When CoRhPt2 [Cmmm] is calculated with r²SCAN, the color coordinate L* is 88, the redness (a*) is 0.00, the color parameter b* is 3 and the C*_ab is 3.